Simulation summary

Task: estimate the r2SCAN+rVV10//rev-vdW-DF2 result for atomic O adsorbed on Rh(211) precovered with 1.7 (EtCp) per nm² (1.78 nm² cell) (remark: the same calculation in rev-vdW-DF2 missed its lab check on clean surfaces; the slab's lower magnetic state isn't used; the clean surface's cell may differ in width).
Answer: E_ads − E_ads(clean surface), positive if weaker -0.15 eV

Q: What does optB88-vdW//rev-vdW-DF2 give for TaF5 adsorbed on an aluminum-terminated Al3Ta(110) slab precovered with 17.2 hydrogen atoms per nm² (1.4 nm² cell) (remark: the same calculation in rev-vdW-DF2 missed its lab check on clean surfaces; the surface itself rearranges; the search may have missed a lower arrangement of the layer; may include a further rebuilding of the surface; it binds differently on the clean surface)?
A: The E_ads − E_ads(clean surface), positive if weaker is 0.90 eV.

Q: What does RPBE//rev-vdW-DF2 give for Ir(C2H4)Cp adsorbed on Ir(211) precovered with 4.4 CO per nm² (1.82 nm² cell) (remark: the same calculation in rev-vdW-DF2 missed its lab check on clean surfaces; the clean surface's cell may differ in width)?
A: The E_ads − E_ads(clean surface), positive if weaker is 0.98 eV.

Q: What does optB88-vdW//rev-vdW-DF2 give for AlH3(N(CH3)3) adsorbed on Mo(110) precovered with 10.7 F per nm² (1.12 nm² cell) (remark: the same calculation in rev-vdW-DF2 missed its lab check on clean surfaces; the layer rearranges into a higher form than its reference, and a lower one may exist; an adsorbed state may be short-lived; it may split as it lands; the layer has a lower arrangement that the search missed)?
A: The E_ads − E_ads(clean surface), positive if weaker is 0.18 eV.

Task: estimate the rev-vdW-DF2 result for HCHO adsorbed on the (0001) surface of ruthenium precovered with 1.3 cod per nm² (1.59 nm² cell, cod: 1,5-cyclooctadiene) (remark: this method missed its lab check on clean surfaces; the clean surface's cell may differ in width).
Answer: E_ads − E_ads(clean surface), positive if weaker -0.04 eV

Task: estimate the rev-vdW-DF2 result for IrF6 adsorbate on the Si-terminated (011) surface of IrSi (axis setting b < a < c) precovered with 10.2 H atoms per nm² (1.57 nm² cell) (remark: this method missed its lab check on clean surfaces; it may split as it lands).
Answer: E_ads − E_ads(clean surface), positive if weaker 0.34 eV

Task: estimate the RPBE//rev-vdW-DF2 result for Si2Cl6 adsorbed on the Cl-precovered (6.8 nm⁻²), Co/Si-terminated CoSi(100) surface (1.17 nm² cell) (remark: the same calculation in rev-vdW-DF2 missed its lab check on clean surfaces; an adsorbed state may be short-lived; it binds differently on the clean surface).
Answer: E_ads − E_ads(clean surface), positive if weaker 0.23 eV

Task: estimate the optB88-vdW//rev-vdW-DF2 result for atomic Cl adsorbed on Ni/Si-terminated NiSi(111) precovered with 0.6 iPr-dad per nm² (1.54 nm² cell, iPr-dad: 1,4-diisopropyl-1,4-diazabutadiene) (remark: the same calculation in rev-vdW-DF2 missed its lab check on clean surfaces; the clean surface's cell may differ in width).
Answer: E_ads − E_ads(clean surface), positive if weaker -0.08 eV

Q: What does rev-vdW-DF2 give for Al(N(CH3)2)3 adsorbed on Al-terminated θ-CuAl2(001) precovered with 3.3 (Cp) per nm² (1.83 nm² cell) (remark: this method missed its lab check on clean surfaces; it binds differently on the clean surface)?
A: The E_ads − E_ads(clean surface), positive if weaker is 1.78 eV.

Task: estimate the optB88-vdW//rev-vdW-DF2 result for SiI2 adsorbed on a silicon-terminated Mo3Si(110) slab precovered with 14.8 nitrogen atoms per nm² (1.35 nm² cell) (remark: the same calculation in rev-vdW-DF2 missed its lab check on clean surfaces; the surface itself rearranges; the layer rearranges into a lower form than its reference; an adsorbed state may be short-lived; the layer has a lower arrangement that the search missed; may include a further rebuilding of the surface).
Answer: E_ads − E_ads(clean surface), positive if weaker 2.35 eV